Relaxed structures from a DFT study of these cases:
- a Ga vacancy with added 3 H near the interface of amorphous SiO2 on amorphous InGaZnO4
- a Ga vacancy near the interface of amorphous SiO2 on amorphous InGaZnO4

They can include metastable forms and reference structures, such as a clean host or a free molecule. Learned potentials proposed many of the starting structures, and made any amorphous part.

A periodic cell (Ga19H3In20O150Si35Zn20, charge +5, net moment 1 μB), relaxed in r2SCAN:
247
Lattice="11 0 0 0 11 0 0 0 26.3236" pbc="T T T"
Si 9.413 10.114 0.14
O 7.739 10.088 0.218
O 6.768 1.905 0.366
O 4.646 10.283 0.351
Zn 0.537 5.71 0.507
Zn 8.816 2.156 0.567
O 4.668 3.73 0.619
O 1.641 7.392 0.565
Ga 6.301 0.183 0.722
O 9.974 0.566 0.656
O 1.969 2.422 0.702
O 1.902 10.313 0.762
In 5.51 5.82 0.935
O 9.636 5.923 1.024
O 10.079 9.011 1.15
O 6.807 7.481 1.16
In 0.888 0.889 1.682
Zn 3.022 3.689 1.853
In 8.784 7.513 1.939
Ga 0.947 8.691 1.856
O 9.277 3.012 2.234
O 1.144 4.739 2.209
Zn 4.495 9.625 2.432
O 6.152 10.943 2.512
O 4.461 5.579 2.697
O 2.607 8.594 2.828
Ga 10.805 3.659 2.942
O 10.912 7.503 3.136
O 6.21 2.949 3.192
O 0.601 10.331 3.16
O 3.508 0.114 3.292
O 0.732 2.119 3.508
Zn 7.988 2.437 3.503
O 3.504 3.025 3.583
Zn 3.649 7.127 3.575
O 8.212 8.529 3.748
Ga 5.542 4.542 3.788
Zn 0.889 5.963 3.799
Zn 7.41 10.299 3.848
In 5.057 1.355 3.858
O 7.118 5.641 3.959
O 5.095 8.437 3.976
Ga 2.249 10.053 4.08
O 8.635 0.78 4.307
Zn 6.66 7.434 4.474
O 10.386 4.581 4.561
In 10.703 0.608 4.765
Ga 2.462 2.269 4.866
O 2.474 6.229 4.894
In 9.985 8.193 4.896
O 6.153 0.04 5.281
O 1.829 0.61 5.432
In 8.453 4.988 5.418
O 4.961 4.792 5.543
O 2.69 9.073 5.631
O 7.348 3.174 5.74
Zn 5.005 9.455 5.689
O 4.29 2.016 5.823
O 10.768 9.798 5.883
Ga 3.217 4.969 6.136
O 1.926 3.562 6.234
O 0.212 6.92 6.17
O 8.602 7.065 6.204
O 10.133 1.893 6.348
Zn 10.922 3.678 6.346
In 7.887 1.147 6.37
Ga 1.911 7.56 6.38
O 6.126 7.906 6.549
Ga 5.639 3.422 6.673
O 8.2 10.224 7.239
In 2.025 10.449 7.234
Ga 4.558 0.893 7.277
O 9.436 4.74 7.402
H 6.911 5.586 7.437
O 3.082 6.408 7.369
Ga 7.712 8.45 7.4
O 4.337 10.091 7.538
Zn 4.772 7.288 7.649
O 6.088 1.79 7.703
Ga 10.141 6.552 7.658
Zn 10.061 9.843 7.721
O 4.066 3.915 7.828
O 6.691 4.789 7.94
O 1.619 8.532 8.133
O 2.943 1.198 8.248
Zn 10.466 1.632 8.287
Ga 2.477 2.996 8.263
O 8.504 1.952 8.475
O 9.33 8.056 8.482
O 0.412 10.976 8.503
O 0.671 3.15 8.738
Ga 8.21 3.858 8.742
O 0.407 5.976 8.938
O 6.887 8.684 9.267
Ga 6.936 1.445 9.45
In 2.276 6.877 9.387
O 4.346 7.72 9.461
H 6.544 7.823 9.567
Zn 4.893 3.973 9.679
In 4.719 9.723 9.763
Ga 10.95 4.456 9.905
Zn 0.941 9.521 9.92
O 6.685 3.245 9.975
O 5.651 0.442 10.165
O 3.143 3.044 10.168
O 9.209 4.063 10.281
O 3.764 5.524 10.472
In 8.637 8.649 10.568
O 2.755 10.159 10.604
In 2.691 1.159 10.713
O 10.185 10.009 10.665
O 1.536 7.946 11.082
O 6.97 5.528 11.242
O 6.568 6.843 11.18
O 8.467 1.23 11.326
Ga 4.654 6.893 11.329
O 0.841 4.874 11.454
Ga 10.226 0.578 11.619
Zn 2.756 4.289 11.587
O 9.292 7.032 11.579
O 0.85 1.415 11.749
In 7.71 3.079 11.92
O 4.641 8.691 11.891
In 0.229 6.87 12.331
O 7.463 5.237 12.425
O 5.741 2.7 12.514
O 7.511 9.172 12.543
O 3.453 1.171 12.718
In 2.654 9.011 12.731
Zn 7.824 0.13 12.914
O 4.527 6.188 13.1
O 5.919 0.129 13.217
Si 4.977 1.495 13.28
Zn 0.597 4.111 13.284
Zn 8.544 7.666 13.313
Ga 5.743 9.245 13.328
O 9.759 10.97 13.356
O 2.546 4.433 13.498
O 2.103 7.072 13.551
O 10.345 5.5 13.723
O 10.385 8.345 13.685
O 1.22 10.229 13.742
H 5.513 6.837 13.779
In 1.628 1.329 13.88
O 10.77 2.564 13.962
Si 3.154 5.891 13.972
O 8.07 2.403 14.108
Si 10.66 9.84 14.155
O 6.264 7.473 14.253
O 4.112 9.354 14.402
O 4.789 1.931 14.811
Si 9.487 2.612 14.963
Si 9.79 5.556 15.232
O 8.545 6.663 15.179
In 6.311 3.122 15.273
O 6.44 5.082 15.281
O 3.543 5.87 15.531
Si 6.918 6.56 15.508
O 9.234 4.083 15.624
O 1.994 1.968 15.737
O 10.283 10.037 15.709
Si 4.086 9.739 16.015
O 9.692 1.561 16.15
O 10.975 5.919 16.223
O 5.428 10.597 16.277
O 2.76 10.562 16.396
O 7.875 10.84 16.619
Si 9.478 0.041 16.692
O 4.485 3.846 16.943
O 6.582 7.245 16.907
Si 2.412 1.052 16.99
Si 3.597 5.231 17.022
O 4.222 8.449 16.96
O 6.246 1.935 17.241
Si 6.474 0.255 17.29
O 2.089 4.959 17.531
Si 0.588 5.585 17.683
Si 5.255 7.55 17.824
O 3.712 1.53 17.868
Si 4.865 2.622 17.948
O 4.438 6.168 18.041
O 1.232 1.028 18.068
O 9.967 10.793 18.192
O 0.637 7.031 18.376
O 10.622 4.57 18.483
O 6.318 10.826 18.83
Si 10.973 0.762 19.026
O 5.824 8.256 19.163
O 10.098 2.1 19.276
O 5.289 3.163 19.389
O 2.635 8.066 19.724
Si 10.372 3.605 19.766
Si 1.153 7.42 19.841
Si 5.838 9.713 19.924
O 0.471 0.108 20.4
O 3.138 4.205 20.409
O 4.31 9.972 20.374
O 0.171 8.495 20.535
O 0.695 3.534 20.68
Si 4.697 3.942 20.685
O 9.127 4.145 20.674
O 1.236 6.081 20.735
O 5.37 5.401 20.917
Si 3.349 8.822 20.972
Si 1.767 4.622 21.143
Si 0.662 9.819 21.343
O 6.693 9.786 21.291
O 4.131 7.681 21.834
O 2.197 9.574 21.818
O 4.913 3.033 21.999
Si 5.088 6.419 22.15
Si 8.82 3.993 22.252
O 7.491 3.127 22.523
O 6.535 7.003 22.546
O 1.97 4.639 22.74
O 10.81 10.02 22.677
O 6.046 0.877 22.846
Si 6.725 10.411 22.813
O 8.973 8.121 22.904
Si 6.076 2.473 22.972
O 10.135 3.377 22.966
O 8.633 5.446 23.024
O 8.297 10.663 23.14
Si 7.965 6.92 23.247
O 4.428 5.525 23.37
Si 9.466 9.597 23.407
Si 2.984 4.991 23.927
O 6.062 9.484 23.961
O 5.738 2.904 24.51
Si 10.583 3.368 24.516
O 0.738 2.252 24.734
O 2.993 3.623 24.838
O 2.437 6.256 24.799
O 7.732 6.944 24.873
O 9.809 9.625 24.994
O 10.941 4.843 25.145
O 2.899 9.022 25.125
O 2.992 0.852 25.199
O 9.162 3.101 25.308
Si 2.222 2.301 25.395
In 8.772 5.229 25.621
In 6.332 8.409 25.637
Si 2.841 7.505 25.743
Si 3.099 10.409 25.963
Si 5.949 3.22 26.071
O 4.414 7.275 26.211
O 6.908 4.541 26.3

A periodic cell (Ga19H3In20O150Si35Zn20, charge +5, net moment 1 μB), relaxed in r2SCAN:
247
Lattice="11 0 0 0 11 0 0 0 26.3236" pbc="T T T"
Si 9.429 10.121 0.117
O 7.753 10.091 0.196
O 4.657 10.282 0.347
O 6.777 1.907 0.373
Zn 0.545 5.716 0.506
O 9.986 0.57 0.646
Zn 8.824 2.155 0.57
O 4.675 3.734 0.627
O 1.65 7.396 0.562
Ga 6.316 0.181 0.718
O 1.984 2.425 0.704
O 1.912 10.316 0.757
In 5.519 5.824 0.948
O 9.645 5.929 1.023
O 10.092 9.013 1.126
O 6.813 7.489 1.161
In 0.899 0.895 1.678
Ga 0.955 8.699 1.847
Zn 3.027 3.7 1.858
In 8.794 7.526 1.926
O 9.286 3.02 2.232
O 1.154 4.748 2.208
Zn 4.498 9.633 2.423
O 6.161 10.945 2.507
O 4.455 5.582 2.7
O 2.606 8.601 2.83
Ga 10.814 3.668 2.938
O 10.917 7.511 3.125
O 6.21 2.95 3.195
O 0.606 10.341 3.152
O 3.511 0.123 3.284
O 0.742 2.129 3.502
Zn 7.99 2.444 3.493
O 3.516 3.04 3.59
Zn 3.649 7.135 3.574
O 8.215 8.534 3.737
Ga 5.524 4.534 3.796
Zn 0.898 5.977 3.797
Zn 7.415 10.304 3.848
In 5.063 1.354 3.861
O 7.105 5.636 3.953
O 5.095 8.446 3.956
Ga 2.252 10.062 4.078
O 8.637 0.79 4.302
Zn 6.654 7.435 4.447
O 10.393 4.597 4.553
In 10.709 0.624 4.755
Ga 2.478 2.28 4.877
O 2.478 6.243 4.902
In 9.99 8.202 4.882
O 6.152 0.041 5.277
O 1.838 0.621 5.429
In 8.454 4.995 5.403
O 4.953 4.796 5.554
O 2.705 9.086 5.632
O 7.347 3.188 5.745
Zn 5 9.456 5.68
O 4.293 2.022 5.829
O 10.777 9.808 5.859
Ga 3.214 4.984 6.149
O 1.935 3.571 6.243
O 0.22 6.941 6.166
O 8.604 7.072 6.186
O 10.143 1.91 6.335
Zn 10.931 3.693 6.335
In 7.892 1.161 6.362
Ga 1.921 7.576 6.388
O 6.114 7.901 6.518
Ga 5.642 3.44 6.692
O 8.205 10.231 7.216
In 2.045 10.468 7.235
Ga 4.57 0.9 7.282
O 9.448 4.757 7.386
H 6.921 5.607 7.394
O 3.082 6.419 7.385
Ga 7.709 8.454 7.358
O 4.35 10.097 7.544
Ga 10.15 6.566 7.648
O 6.098 1.798 7.7
Zn 4.783 7.29 7.655
Zn 10.072 9.862 7.691
O 4.073 3.924 7.861
O 6.698 4.825 7.919
O 1.634 8.552 8.14
O 2.964 1.207 8.266
Zn 10.473 1.648 8.277
Ga 2.482 2.999 8.282
O 9.344 8.082 8.448
O 8.511 1.969 8.454
O 0.421 10.993 8.476
O 0.676 3.165 8.742
Ga 8.211 3.879 8.716
O 0.415 5.995 8.934
O 6.872 8.662 9.191
Ga 6.951 1.463 9.445
In 2.27 6.907 9.411
O 4.345 7.716 9.475
H 6.574 7.801 9.536
Zn 4.882 3.958 9.727
In 4.756 9.717 9.757
O 6.694 3.27 9.941
Ga 10.945 4.476 9.892
Zn 0.967 9.556 9.92
O 5.662 0.452 10.158
O 3.131 3.059 10.199
O 9.205 4.09 10.257
In 8.65 8.717 10.488
O 3.745 5.538 10.554
O 10.222 10.052 10.647
O 2.793 10.163 10.62
In 2.762 1.162 10.765
O 1.505 7.967 11.106
O 6.983 5.55 11.198
O 6.562 6.863 11.182
O 8.498 1.282 11.275
Ga 4.673 6.903 11.335
O 0.794 4.895 11.468
O 9.257 7.09 11.54
Ga 10.245 0.606 11.617
Zn 2.691 4.291 11.614
O 0.881 1.432 11.766
In 7.715 3.108 11.894
O 4.622 8.645 11.948
O 7.451 9.307 12.22
In 0.158 6.887 12.338
O 5.729 2.666 12.383
O 7.504 5.258 12.369
In 2.645 9.021 12.749
Zn 7.776 0.16 12.777
O 3.476 1.179 12.786
O 4.512 6.055 13.19
Zn 8.438 7.831 13.205
O 5.92 0.143 13.309
Si 5.016 1.541 13.305
Zn 0.495 4.123 13.28
O 9.716 10.987 13.331
Ga 5.769 9.244 13.352
O 2.457 4.403 13.537
O 2.11 7.049 13.525
O 10.249 5.513 13.745
H 5.311 5.782 13.747
O 10.3 8.36 13.67
O 1.18 10.229 13.727
In 1.611 1.341 13.883
O 10.724 2.556 13.969
Si 3.055 5.841 14.04
O 8.022 2.455 14.069
Si 10.613 9.855 14.13
O 6.742 7.882 14.287
O 4.097 9.339 14.419
O 4.879 2.123 14.792
Si 9.429 2.595 14.949
O 6.361 5.341 14.91
In 6.372 3.34 15.302
Si 9.78 5.516 15.295
O 8.62 6.625 15.498
Si 6.991 6.745 15.451
O 9.138 4.05 15.645
O 3.468 5.851 15.584
O 2.003 2.041 15.709
O 10.26 10.037 15.688
Si 4.061 9.779 16.013
O 9.615 1.538 16.131
O 0.101 5.694 16.177
O 5.393 10.656 16.269
O 2.744 10.635 16.367
Si 9.454 0.017 16.689
O 7.858 10.777 16.671
O 4.648 3.935 16.949
O 6.456 7.202 16.879
Si 2.413 1.129 16.966
O 4.165 8.512 16.992
Si 3.606 5.222 17.075
O 6.295 1.959 17.234
Si 6.462 0.271 17.287
O 2.141 4.811 17.604
Si 0.639 5.461 17.684
O 3.72 1.627 17.818
Si 5.191 7.582 17.829
Si 4.929 2.65 17.936
O 1.235 1.112 18.047
O 4.352 6.221 18.094
O 10.009 10.78 18.166
O 0.689 6.939 18.319
O 10.632 4.501 18.496
O 6.253 10.865 18.831
Si 0 0.753 19.008
O 5.808 8.284 19.15
O 10.089 2.052 19.326
O 5.313 3.159 19.398
O 2.635 8.038 19.701
Si 10.376 3.561 19.795
Si 1.159 7.375 19.792
Si 5.802 9.735 19.921
O 0.543 0.058 20.342
O 3.15 4.183 20.421
O 4.273 9.964 20.385
O 0.16 8.453 20.462
O 0.706 3.5 20.701
Si 4.709 3.926 20.696
O 9.132 4.125 20.688
O 1.235 6.05 20.709
O 5.385 5.384 20.92
Si 3.333 8.786 20.964
Si 1.774 4.601 21.145
Si 0.651 9.766 21.293
O 6.666 9.805 21.282
O 4.132 7.655 21.817
O 2.164 9.493 21.822
O 4.921 3.021 22.01
Si 5.096 6.405 22.147
Si 8.823 3.978 22.266
O 7.498 3.106 22.537
O 6.539 6.997 22.542
O 10.77 10.009 22.6
O 1.974 4.646 22.742
Si 6.705 10.402 22.815
O 6.033 0.87 22.877
O 8.973 8.106 22.906
Si 6.079 2.465 22.989
O 10.143 3.37 22.976
O 8.629 5.431 23.035
O 8.277 10.647 23.142
Si 7.964 6.908 23.251
O 4.439 5.516 23.371
Si 9.459 9.591 23.386
Si 2.992 4.992 23.927
O 6.043 9.462 23.951
O 5.744 2.911 24.523
Si 10.593 3.367 24.525
O 0.748 2.251 24.742
O 3.002 3.625 24.838
O 2.447 6.258 24.797
O 7.73 6.938 24.877
O 9.836 9.645 24.967
O 10.951 4.844 25.149
O 2.91 9.023 25.122
O 3.004 0.855 25.198
O 9.17 3.102 25.314
Si 2.233 2.303 25.397
In 8.778 5.228 25.625
In 6.328 8.406 25.635
Si 2.85 7.507 25.741
Si 3.11 10.41 25.959
Si 5.957 3.223 26.084
O 4.421 7.273 26.215
O 6.918 4.543 26.316

A periodic cell (Ga19H3In20O150Si35Zn20, charge +5, net moment 1 μB), relaxed in r2SCAN:
247
Lattice="11 0 0 0 11 0 0 0 26.3236" pbc="T T T"
O 7.735 10.08 0.147
Si 9.41 10.132 0.085
O 4.656 10.289 0.338
O 6.747 1.913 0.357
Zn 0.557 5.716 0.483
O 9.93 0.591 0.625
Zn 8.765 2.188 0.633
O 1.651 7.402 0.556
Ga 6.313 0.184 0.69
O 2.032 2.403 0.707
O 4.648 3.735 0.662
O 1.901 10.325 0.729
In 5.508 5.815 0.982
O 9.662 5.96 1.005
O 10.091 9.043 1.103
O 6.814 7.482 1.169
In 0.848 0.892 1.615
Ga 0.981 8.722 1.833
In 8.809 7.546 1.914
Zn 3.007 3.624 1.951
O 9.145 3.18 2.228
O 1.145 4.726 2.176
Zn 4.562 9.649 2.428
O 6.21 10.937 2.479
O 4.489 5.576 2.76
O 2.668 8.63 2.779
Ga 10.75 3.683 2.893
O 10.951 7.54 3.102
O 0.665 10.319 3.144
O 6.194 2.952 3.207
O 3.601 0.128 3.342
O 0.589 2.091 3.329
Zn 3.699 7.178 3.529
Zn 8.01 2.553 3.618
O 3.495 3.061 3.736
Zn 0.892 5.972 3.719
O 8.264 8.534 3.727
Zn 7.519 10.323 3.775
In 5.162 1.323 3.926
Ga 5.576 4.543 3.852
O 7.118 5.66 4.022
O 5.122 8.475 3.978
Ga 2.31 10.06 4.052
O 8.711 0.818 4.275
O 10.409 4.642 4.528
Zn 6.686 7.477 4.457
In 10.787 0.647 4.703
O 2.474 6.293 4.818
In 10.051 8.216 4.876
Ga 2.729 2.238 5.147
O 6.298 0.005 5.23
O 1.877 0.648 5.452
In 8.442 5.064 5.518
O 4.981 4.725 5.628
O 2.714 9.095 5.622
O 7.457 3.176 5.669
Zn 5.081 9.529 5.7
O 10.756 9.851 5.865
O 4.42 1.924 6.002
Ga 3.221 5.054 5.967
Zn 0.026 3.744 6.215
O 0.271 6.945 6.186
O 8.678 7.123 6.193
In 8.012 1.119 6.32
O 10.308 1.953 6.287
O 2.082 3.614 6.385
Ga 1.961 7.587 6.393
O 6.158 7.963 6.511
Ga 5.754 3.394 6.765
In 2.164 10.483 7.237
O 3.136 6.363 7.333
O 9.592 4.735 7.38
Ga 7.759 8.448 7.366
O 8.233 10.25 7.351
O 6.38 1.74 7.632
Zn 4.821 7.274 7.596
O 4.36 10.115 7.56
Ga 4.742 0.924 7.651
Ga 10.205 6.566 7.668
Zn 10.118 9.888 7.718
O 6.944 4.745 7.795
O 1.707 8.534 8.136
Zn 10.721 1.692 8.187
O 4.431 3.72 8.183
O 3.004 1.252 8.38
O 8.77 1.916 8.418
Ga 2.678 3.117 8.376
H 6.297 4.953 8.484
O 9.383 8.066 8.47
O 0.535 10.974 8.491
Ga 8.391 3.792 8.669
O 0.859 3.159 8.87
O 0.43 6.001 8.993
O 6.878 8.646 9.212
Ga 7.262 1.312 9.407
In 2.286 6.904 9.413
O 4.406 7.681 9.436
H 6.503 7.797 9.503
O 5.606 0.54 9.747
In 4.748 9.689 9.8
O 6.931 3.127 9.895
Ga 0.03 4.456 9.941
Zn 0.958 9.486 9.879
Zn 5.042 3.112 10.162
O 9.292 4.037 10.277
O 3.136 3.034 10.372
In 8.627 8.626 10.477
O 10.183 9.977 10.566
O 2.788 10.14 10.628
In 2.505 1.131 10.669
O 3.463 5.69 10.68
O 1.433 7.986 11.124
O 8.405 1.133 11.165
O 6.506 6.771 11.209
O 6.846 5.439 11.256
Ga 4.619 6.889 11.328
Ga 10.167 0.497 11.545
O 0.751 4.873 11.574
O 9.193 7.023 11.573
O 0.739 1.399 11.749
Zn 2.661 4.31 11.703
In 7.835 3.071 11.823
O 4.599 8.645 11.922
O 5.671 2.579 12.089
O 7.4 9.289 12.218
In 0.119 6.856 12.341
O 7.475 5.173 12.385
O 3.394 1.208 12.714
In 2.594 9.006 12.716
Zn 7.722 0.138 12.816
O 5.829 0.152 13.206
Si 4.951 1.568 13.164
O 4.482 6.076 13.223
Zn 8.383 7.81 13.205
Ga 5.722 9.234 13.339
O 9.661 10.964 13.293
Zn 0.503 4.167 13.42
O 2.44 4.421 13.632
O 2.061 7.064 13.557
O 10.248 8.344 13.655
O 1.125 10.22 13.71
In 1.561 1.322 13.845
O 10.158 5.495 13.773
H 5.276 5.798 13.785
O 7.999 2.368 13.931
O 10.701 2.56 13.991
Si 3.031 5.878 14.076
Si 10.562 9.838 14.108
O 6.718 7.902 14.316
O 4.054 9.323 14.399
O 4.928 2.267 14.602
Si 9.358 2.544 14.887
O 6.317 5.365 14.926
In 6.408 3.372 15.335
Si 9.673 5.461 15.311
Si 6.947 6.763 15.481
O 8.941 3.993 15.575
O 3.44 5.913 15.623
O 8.57 6.607 15.571
O 2.006 2.033 15.656
O 10.191 10.028 15.659
Si 4.013 9.775 15.99
O 9.498 1.512 16.094
O 0.006 5.522 16.192
O 5.331 10.689 16.209
O 2.69 10.622 16.347
O 7.79 10.733 16.68
Si 9.384 10.992 16.673
Si 2.371 1.126 16.928
O 4.62 3.943 16.938
O 6.405 7.211 16.906
O 4.136 8.533 16.998
Si 3.572 5.227 17.085
O 6.248 1.96 17.189
Si 6.392 0.262 17.263
O 2.112 4.769 17.593
Si 0.594 5.378 17.693
O 3.678 1.624 17.782
Si 5.137 7.589 17.848
Si 4.884 2.649 17.918
O 1.172 1.132 17.987
O 4.303 6.224 18.116
O 9.969 10.766 18.137
O 0.637 6.878 18.281
O 10.613 4.424 18.534
O 6.145 10.872 18.803
Si 10.979 0.718 18.983
O 5.755 8.291 19.165
O 10.064 1.991 19.374
O 5.278 3.132 19.383
O 2.58 7.998 19.676
Si 10.358 3.499 19.844
Si 1.105 7.325 19.758
Si 5.721 9.749 19.921
O 0.581 10.98 20.265
O 3.128 4.159 20.416
O 0.101 8.398 20.427
O 4.186 9.948 20.376
O 0.694 3.444 20.74
Si 4.688 3.9 20.691
O 9.112 4.074 20.719
O 1.186 5.996 20.667
O 5.374 5.353 20.904
Si 3.278 8.738 20.947
Si 1.753 4.571 21.147
Si 0.606 9.71 21.254
O 6.591 9.844 21.272
O 4.113 7.62 21.777
O 2.098 9.403 21.822
O 4.903 2.993 22.001
Si 5.089 6.383 22.126
Si 8.8 3.945 22.3
O 6.532 6.98 22.511
O 10.697 10.018 22.524
O 7.471 3.079 22.569
O 1.963 4.663 22.737
Si 6.65 10.391 22.826
O 5.983 0.858 22.936
O 8.956 8.089 22.905
Si 6.042 2.455 23.016
O 10.118 3.335 23.008
O 8.611 5.411 23.042
O 8.225 10.624 23.136
Si 7.945 6.889 23.248
O 4.434 5.506 23.356
Si 9.423 9.585 23.365
Si 2.987 4.994 23.923
O 5.999 9.417 23.937
O 5.691 2.932 24.533
Si 10.582 3.357 24.556
O 0.745 2.25 24.778
O 2.998 3.626 24.824
O 2.451 6.263 24.792
O 7.703 6.924 24.87
O 9.839 9.669 24.934
O 10.944 4.846 25.141
O 2.923 9.02 25.116
O 3.01 0.853 25.172
Si 2.248 2.303 25.401
O 9.166 3.106 25.358
In 8.761 5.224 25.646
In 6.312 8.391 25.641
Si 2.855 7.508 25.742
Si 3.113 10.414 25.945
Si 5.918 3.232 26.097
O 4.418 7.263 26.23
O 6.888 4.547 26.315

A periodic cell (Ga19H3In20O150Si35Zn20, charge +6, net moment 2 μB), relaxed in r2SCAN:
247
Lattice="11 0 0 0 11 0 0 0 26.3236" pbc="T T T"
O 7.731 10.066 0.141
Si 9.405 10.121 0.078
O 4.667 10.264 0.328
O 6.757 1.906 0.356
Zn 0.564 5.707 0.491
O 9.918 0.584 0.626
O 1.644 7.391 0.556
Ga 6.315 0.175 0.68
Zn 8.76 2.178 0.665
O 2.033 2.389 0.697
O 4.651 3.72 0.671
O 1.911 10.307 0.726
In 5.507 5.804 0.981
O 9.657 5.936 0.975
O 10.09 9.031 1.093
O 6.819 7.464 1.166
In 0.852 0.872 1.602
Ga 0.981 8.709 1.837
In 8.813 7.532 1.906
Zn 3.001 3.6 1.95
O 9.11 3.203 2.248
O 1.137 4.711 2.175
Zn 4.567 9.633 2.422
O 6.212 10.936 2.471
O 4.493 5.574 2.763
O 2.671 8.612 2.781
Ga 10.742 3.675 2.903
O 10.941 7.516 3.09
O 0.671 10.302 3.138
O 6.199 2.962 3.195
O 3.616 0.101 3.342
O 0.554 2.068 3.3
Zn 3.702 7.169 3.542
Zn 8.008 2.575 3.668
O 3.495 3.009 3.722
Zn 0.892 5.958 3.737
O 8.268 8.544 3.707
Zn 7.531 10.329 3.755
In 5.158 1.328 3.908
Ga 5.594 4.557 3.851
O 7.132 5.667 4.027
O 5.129 8.47 3.982
Ga 2.315 10.049 4.054
O 8.71 0.823 4.266
O 10.414 4.63 4.535
Zn 6.705 7.484 4.475
In 10.8 0.636 4.703
O 2.478 6.282 4.822
In 10.052 8.21 4.869
O 6.323 0.001 5.202
Ga 2.754 2.231 5.177
O 1.884 0.644 5.448
In 8.441 5.074 5.542
O 7.482 3.159 5.628
O 4.983 4.701 5.618
O 2.718 9.087 5.621
Zn 5.085 9.537 5.696
O 10.752 9.845 5.853
O 4.444 1.9 6.008
Ga 3.234 5.061 5.99
Zn 0.034 3.739 6.23
O 0.271 6.941 6.184
O 8.668 7.138 6.172
In 8.045 1.119 6.339
O 10.306 1.942 6.283
O 2.094 3.612 6.386
Ga 1.958 7.588 6.404
O 6.161 7.973 6.509
Ga 5.749 3.369 6.755
In 2.188 10.483 7.242
O 3.148 6.377 7.337
O 8.248 10.25 7.348
O 9.605 4.741 7.383
Ga 7.765 8.451 7.368
O 4.379 10.109 7.54
O 6.406 1.745 7.619
Zn 4.807 7.342 7.61
Ga 4.772 0.913 7.707
O 6.968 4.719 7.735
Ga 10.227 6.566 7.683
Zn 10.134 9.873 7.718
O 1.708 8.534 8.138
Zn 10.73 1.685 8.195
O 4.436 3.718 8.174
O 3.016 1.248 8.383
O 8.785 1.925 8.422
Ga 2.682 3.112 8.384
H 6.322 5.001 8.397
O 9.384 8.058 8.467
O 0.547 10.971 8.477
Ga 8.401 3.797 8.675
O 0.857 3.163 8.857
O 0.45 5.997 8.998
O 6.88 8.649 9.213
Ga 7.276 1.327 9.42
In 2.296 6.912 9.432
O 4.4 7.698 9.451
H 6.513 7.799 9.511
O 5.603 0.542 9.695
O 6.933 3.144 9.884
Zn 0.966 9.496 9.887
In 4.758 9.69 9.851
Ga 0.041 4.454 9.95
Zn 5.043 3.17 10.159
O 9.298 4.047 10.28
O 3.133 3.046 10.364
In 8.627 8.642 10.484
O 10.18 9.995 10.543
O 2.791 10.152 10.636
In 2.507 1.143 10.684
O 3.486 5.686 10.682
O 1.434 7.996 11.13
O 8.391 1.139 11.155
O 6.51 6.785 11.213
O 6.858 5.453 11.256
Ga 4.625 6.887 11.36
Ga 10.161 0.505 11.539
O 0.756 4.879 11.58
O 9.193 7.037 11.575
O 0.731 1.41 11.743
Zn 2.665 4.317 11.71
In 7.833 3.083 11.824
O 4.601 8.654 11.932
O 5.664 2.592 12.067
O 7.398 9.311 12.22
In 0.116 6.861 12.347
O 7.479 5.185 12.387
O 3.388 1.239 12.718
In 2.59 9.009 12.733
Zn 7.72 0.161 12.839
O 5.817 0.17 13.194
Si 4.949 1.592 13.16
O 4.484 6.085 13.234
Zn 8.38 7.827 13.209
O 9.661 10.972 13.284
Zn 0.508 4.181 13.439
Ga 5.72 9.254 13.353
O 2.444 4.426 13.636
O 2.059 7.066 13.559
O 10.247 8.354 13.651
O 1.123 10.232 13.709
In 1.554 1.333 13.85
O 10.151 5.501 13.776
H 5.279 5.803 13.803
O 8.001 2.349 13.908
O 10.701 2.571 13.994
Si 3.03 5.883 14.084
Si 10.56 9.848 14.107
O 6.719 7.923 14.321
O 4.047 9.334 14.403
O 4.943 2.299 14.592
Si 9.349 2.542 14.875
O 6.309 5.383 14.919
Si 9.656 5.461 15.312
In 6.415 3.393 15.355
Si 6.94 6.778 15.483
O 8.905 3.993 15.553
O 3.435 5.918 15.63
O 8.562 6.613 15.576
O 2.012 2.046 15.656
O 10.184 10.038 15.655
Si 4.001 9.785 15.997
O 9.485 1.519 16.089
O 10.984 5.5 16.199
O 5.32 10.7 16.207
O 2.677 10.631 16.351
O 7.782 10.736 16.675
Si 9.375 10.998 16.67
Si 2.364 1.136 16.932
O 4.62 3.948 16.943
O 6.391 7.217 16.907
O 4.124 8.542 17.003
Si 3.563 5.227 17.09
O 6.244 1.964 17.191
Si 6.386 0.266 17.26
O 2.104 4.76 17.591
Si 0.587 5.371 17.696
O 3.672 1.627 17.787
Si 5.122 7.591 17.849
Si 4.879 2.651 17.92
O 1.157 1.156 17.983
O 4.288 6.228 18.122
O 9.961 10.778 18.134
O 0.641 6.873 18.28
O 10.607 4.427 18.551
O 6.137 10.873 18.8
Si 10.97 0.728 18.98
O 5.742 8.29 19.168
O 10.052 1.995 19.391
O 5.272 3.127 19.389
O 2.582 7.998 19.683
Si 1.105 7.326 19.756
Si 10.345 3.503 19.857
Si 5.715 9.749 19.914
O 0.583 10.986 20.256
O 3.11 4.149 20.414
O 0.1 8.402 20.42
O 4.186 9.952 20.389
Si 4.671 3.896 20.688
O 9.097 4.082 20.734
O 1.184 6.002 20.674
O 0.671 3.451 20.768
O 5.351 5.351 20.901
Si 3.275 8.742 20.954
Si 1.743 4.574 21.151
Si 0.605 9.716 21.243
O 6.593 9.838 21.265
O 4.109 7.626 21.791
O 2.091 9.409 21.824
O 4.883 2.997 22.007
Si 5.083 6.384 22.122
Si 8.781 3.943 22.309
O 6.537 6.969 22.492
O 10.687 10.029 22.51
O 7.452 3.085 22.588
O 1.963 4.662 22.744
Si 6.642 10.389 22.812
O 5.973 0.853 22.922
O 8.96 8.084 22.899
Si 6.021 2.449 23.013
O 10.09 3.31 23.023
O 8.611 5.402 23.083
O 8.216 10.619 23.14
Si 7.94 6.895 23.242
O 4.44 5.511 23.365
Si 9.423 9.583 23.356
Si 2.997 4.984 23.922
O 6 9.413 23.931
O 5.675 2.905 24.538
Si 10.602 3.332 24.547
O 0.764 2.232 24.759
O 3.011 3.612 24.82
O 2.446 6.236 24.81
O 7.69 6.941 24.864
O 9.84 9.671 24.926
O 10.959 4.834 25.128
O 2.925 9 25.111
O 3.025 0.835 25.169
Si 2.266 2.286 25.393
O 9.216 3.118 25.412
In 8.737 5.233 25.608
In 6.294 8.389 25.645
Si 2.852 7.492 25.744
Si 3.12 10.395 25.938
Si 5.916 3.219 26.095
O 4.415 7.252 26.236
O 6.884 4.538 26.296
